When CoFeSr₂O₆ (P4/mmm) is calculated with PBE (remark: doubtful: it includes the strain energy of another functional's geometry), the formation energy is -2.05 eV/atom.
We ran r²SCAN on TiSiC2 (P3m1) and found that its formation energy is -0.26 eV/atom.